First-principles data

[optB88-vdW//r²SCAN+rVV10] bare W(110) surface, reaction Hf(NMe2)4 → C8H23HfN4* + H* (by C-H scission; Hf(NMe2)4 = tetrakis(dimethylamido)hafnium) at a full inhibitor layer of trimethylamine (bound by NMe3 → C3H8N* + ½ H2; 3.4 per nm²), less one molecule per cell,, 1.48 nm² cell (remark: not checked against measurements): saddle-point energy relative to the isolated reactants = 0.22 eV, activation barrier relative to the adsorbed state = 1.22 eV, transition-state energy difference between the inhibited and uninhibited surfaces (inhibited − uninhibited, each at its best site) = 3.14 eV, ΔE, separated reactants → adsorbed products = -1.15 eV
[rev-vdW-DF2] Cl on Se's site beside Cl on Se's site in the same plane in free-standing monolayer 2H-WSe2: lowest-energy charge state for a mid-gap Fermi level = 0.00 e
[HSE06 on r²SCAN+rVV10 geometries] polar Pca2₁ orthorhombic ZrO2, (001) film at -3% biaxial strain, uniform polarization reversal through the tetragonal structure: calculated energy band gap (at the transition state) = 5.8 eV
[r²SCAN-D4//ωB97X-D3(BJ)] the gas-phase dissociative ionization e⁻ + AsOF → AsF + O⁺ + 2 e⁻ (remark: not checked against measurements): minimum energy thermochemically required for the reaction at 0 K = 19.22 eV
[r2SCAN] diffusion of the Al self-interstitial in bulk Al3Sc (remark: this method missed its lab check): E_m = 0.07 eV
[HSE06 on r²SCAN geometries] amorphous indium gallium zinc oxide with an atomic ratio of In:Ga:Zn = 5:1:3, O atom (bonded to 2 In and 1 Ga; 1.88 Å from the defect) at interstitial H (charge +1; as a hydroxyl; nearest metals In at 2.5 Å, In at 2.7 Å, Zn at 2.8 Å, In at 2.9 Å and In at 3.0 Å) (remark: such values missed their lab check; a learned potential made the glass): NQCC C_Q for ¹⁷O = 4.36 MHz
[r2SCAN] GaAs (gallium arsenide) [F-43m, No. 216], Be_Ga at the Ga core of the 90° Shockley partial dislocation, Burgers vector 1/6⟨112⟩, line along ⟨110⟩, glide plane (111), core structure: glide set, with the double-period reconstruction, one defect per 16.0 Å of line (remark: not checked against measurements; includes the potential of a charged line, which depends on the cell): Fermi level above the bulk VBM at which the defect at the core changes between charge states +1 and -1 = 0.64 eV
[LAK + Boltzmann transport with a constant mean free path] PtPb2 [I4/mcm, No. 140], r2SCAN structure (remark: the same calculation in r2SCAN missed its lab check; the mean Hall coefficient's sign depends on the scattering that is assumed): ordinary low-field Hall coefficient R_H for B ∥ a at 295 K (negative for electrons) = 1.00 ×10⁻¹⁰ m³/C, weak-field ordinary Hall constant at 295 K for a c-axis field (positive if hole-like) = -0.813 ×10⁻¹⁰ m³/C, orientationally averaged weak-field ordinary Hall coefficient at 295 K = 0.399 ×10⁻¹⁰ m³/C
[PBEsol on HSE06 geometries] diamond cubic silicon, substitutional Co dopant, charge -1, spin 1, about Cs symmetry, nucleus: Si with 1 Co at 2.33 Å and 3 Si at 2.34 to 2.37 Å, 2.33 Å from the atom with the most spin: N↑ − N↓ in the atom's Voronoi cell = 0.038 electrons
[r²SCAN with HSE06 band edges] FeSi-type ruthenium monosilicide, Te-on-Si substitution (remark: a further charge may be stable; this method missed its lab check): upper limit of the stable charge-state range = 2 e, minimum stable charge state = 0.00 e
[scalar-relativistic r²SCAN] isolated neutral Li–Cs atom pair, lowest electronic state found, positive if the Cs end is positive: μ at 0.1 Å separation = 2.77 D, μ at 0.125 Å separation = 0.69 D, μ at 0.15 Å separation = 1.10 D, μ at 0.2 Å separation = 1.43 D, μ at 0.25 Å separation = 1.57 D, μ at 0.3 Å separation = 1.79 D
[LAK ΔSCF on r²SCAN geometries] a-In-Zn-O (cation ratio In:Zn = 1:1), Zn atom (neighbours O at 1.90, 1.93, 1.94 and 2.05 Å; nearest metal Zn at 2.81 Å; 3.14 Å from the defect) at interstitial H (charge +1; as a hydroxyl; nearest metals Zn at 2.3 Å, Zn at 2.5 Å, In at 2.7 Å, Zn at 2.7 Å and In at 2.9 Å) (remark: not checked against measurements; a learned potential made the glass; includes a lasting rearrangement of the glass; without the cell's charged background, about 0.2 eV higher per unit of positive charge): ΔE_B(Zn 2p) with respect to the pristine-film Zn average = 0.16 eV
[PBE0-D3(BJ)//ωB97X-D3(BJ)] TeO(OH)⁺ + OH⁻ channel in the electron-impact ion-pair dissociation of gas-phase TeO(OH)2 (remark: not checked against measurements): minimum energy thermochemically required for the reaction at 0 K = 10.30 eV
[ωB97M-V//r²SCAN+rVV10] methylated a-SiO2 slab modeling SiOCH, bearing 2.8 Si-CH3 groups and 1.4 OH groups per nm², reaction [C4H12NSi]* + Ru(tmm)(CO)3 → [C4H12NSi]Ru(tmm)(CO)2* + CO (Ru(tmm)(CO)3 = tricarbonyl(trimethylenemethane)ruthenium) at a full inhibitor layer of bis(dimethylamino)dimethylsilane (bound by SiMe2(NMe2)2 + H* → SiC4H12N* + C2H7N; 0.7 per nm²), 1.45 nm² cell (remark: not checked against measurements; an unconfirmed saddle; one patch of a glass that a learned potential made; the slab may have a lower form): saddle-point energy relative to the isolated reactants = 1.23 eV, activation barrier relative to the adsorbed state = 1.85 eV
[rev-vdW-DF2] *Al(N(CH3)2)2(Me-amd) → *Al(N(CH3)2)2 + *Me-amd over CoAl(110) (Al/Co-terminated), Me-amd: N,N'-dimethylacetamidinate (remark: this method missed its lab check; the program warned about an electronic state): forward activation barrier from the adsorbed reactant = 0.31 eV, transition-state energy referenced to the vapour-phase reactant = -1.90 eV
[HSE06] HfO2 [Pca21], Ti on Hf's site, net spin 0 μB at charge 0 and 1 μB at charge -1 (remark: such values missed their lab check): FWHM at 0 K of the luminescence from electron capture by a centre of charge 0 = 0.58 eV, spectral width of the emission at T = 0 K (h⁺ capture, initial q = -1) = 0.54 eV